the reaction Ti(NH3)CpCl3* → TiCpCl3* + NH3* on N/Ti-terminated TiN(100); rev-vdW-DF2; Ti–N distance in the transition state, breaking bond: 2.67 Å; transition-state imaginary-mode wavenumber with immobile slab atoms, sign dropped: 132 cm^-1; total net Bader charge of the adsorbed species in the TS geometry: -0.83 e; ZPE correction to the forward barrier: -0.03 eV